{"compound": "gas-phase dissociation ZrF(NMe2)2⁺ → Zr(NMe2)2 + F⁺", "method": "ωB97M-V//ωB97X-D3(BJ)", "remark": "not checked against measurements; a ground state's spin is unsure; spin-contaminated", "dissociation energy at 0 K [eV]": 18.52}
{"compound": "Cu–Ru pair (neutral atoms, isolated)", "system": "lowest-energy electronic solution found, classical scattering integral over the repulsive part of the pair potential, energy as ECM", "method": "scalar-relativistic MP2", "remark": "not checked against measurements; less sure, as one determinant describes the pair poorly", "momentum-transfer cross section (at 100 eV) [Å²]": 3.91, "momentum-transfer cross section (at 300 eV) [Å²]": 2.49, "momentum-transfer cross section (at 1000 eV) [Å²]": 1.40, "momentum-transfer cross section (at 3000 eV) [Å²]": 0.766}
{"compound": "one zinc atom incorporated on the nickel sublattice of NiAl at 4.2 Å below the Al/Ni-terminated (110) face", "method": "BEEF-vdW on rescaled rev-vdW-DF2 geometries", "remark": "the same calculation in rev-vdW-DF2 missed its lab check on pure metals", "substitution energy (Zn taken from solid Zn, Ni returned to ferromagnetic solid Ni) [eV]": 1.55}
{"compound": "CH3CHCH adsorbed on Si-terminated hexagonal MoSi2(10-11)", "method": "optB88-vdW//rev-vdW-DF2", "remark": "the same calculation in rev-vdW-DF2 missed its lab check", "formation energy (against CH4(g) and H2(g)) [eV]": 1.96}
{"compound": "B–Tl pair (neutral atoms, isolated)", "system": "lowest potential curve found, separated-atom asymptote set to zero", "method": "scalar-relativistic CCSD(T)", "remark": "not checked against measurements", "interaction energy (0.6 Å apart) [eV]": 391.5, "interaction energy (0.7 Å apart) [eV]": 229.9}
{"compound": "tetragonal Ta3Ge", "space_group": "I-4, no. 82", "system": "relaxed using the r2SCAN functional", "method": "r²SCAN with spin–orbit coupling", "mean Fermi velocity [×10⁵ m/s]": 1.61}
{"compound": "adsorbate-free Mo(110) paired with hydroxylated monoclinic-phase ZrO2(-111) bearing 4.5 bridging OH per square nanometre", "system": "initial uptake of MoCl5 after the inhibitor acetylacetone (enol) (100 Pa; a layer with a one-molecule gap in each cell wherever it stays), 10 Pa precursor partial pressure", "method": "transition-state theory on optB88-vdW//r²SCAN+rVV10 (no better than guessing on published processes)", "remark": "r2SCAN+rVV10 missed its lab check on sticking probabilities; first steps on ideal surfaces, not a film's selectivity; the limits are for a further step that takes 1 s or no time; this approach missed its lab check on selectivity; uptake on Mo(110) may be too high; uptake on ZrO2 may be too high", "lower limit of log10 of the uptake rate on Mo(110) over that on ZrO2 (250 °C)": 0.0, "lower limit of log10 of the uptake rate on Mo(110) over that on ZrO2 (400 °C)": 0.0, "lower limit of log10 of the uptake rate on Mo(110) over that on ZrO2 (550 °C)": 0.0, "upper limit of log10 of the uptake rate on Mo(110) over that on ZrO2 (250 °C)": 1.2, "upper limit of log10 of the uptake rate on Mo(110) over that on ZrO2 (400 °C)": 3.3, "upper limit of log10 of the uptake rate on Mo(110) over that on ZrO2 (550 °C)": 3.6}
{"compound": "gaseous TiF(NH3)", "system": "name: amminefluorotitanium", "method": "ωB97M-V//ωB97X-D3(BJ)", "remark": "not checked against measurements; a ground state's spin is unsure", "vertical ionization energy [eV]": 5.71, "adiabatic ionization energy [eV]": 5.61, "vertical electron affinity [eV]": 0.50, "adiabatic electron affinity [eV]": 0.55}